DFT results

Compound	Symmetry	measured	Theory	Remark	Highest zone-center phonon [cm⁻¹]
TiS3	P21/m	highest zone-centre phonon 559 cm⁻¹ (type B, Ag diatomic stretching mode, Raman scattering)	r2SCAN0	without LO-TO splitting	608
Cr2O3	R-3c	-	r2SCAN+rVV10	without LO-TO splitting	680